First-principles data

1. pristine copper (111) substrate, surface Cu atom (bonded to 9 Cu, and to Ga of the adsorbate; level with the adsorbate-free surface's top heavy atom; one of 3 alike) beside intact adsorbed GaMe, coverage = 1.14/nm2: r²SCAN+rVV10 shortest Cu–Cu bond length 2.49 Å, longest Cu–Cu bond 2.56 Å, r(Cu_surf–Ga_ads) 2.40 Å